Simulation summary

1. NbW2MoC4 (space group Pmm2), constrained to the CrW2NbC4 lattice: WC density of states N(E) averaged over approximately EF ± 0.2 eV 0.347 states/eV per atom
2. SnPdSb2 (space group R3m): DFT-LDA density of states N(E) averaged over approximately EF ± 0.2 eV 0.420 states/eV per atom, average Fermi velocity 6.978 10⁵ m/s
3. RuB2 (space group Fddd): r²SCAN+D3(BJ)-ATM+SOC (remark: doubtful) density of states N(E) averaged over approximately EF ± 0.2 eV 0.066 states/eV per atom
4. B2 RhAl (space group Pm-3m): DFT (PBEsol) density of states N(E) averaged over approximately EF ± 0.2 eV 0.276 states/eV per atom, average Fermi velocity 5.629 10⁵ m/s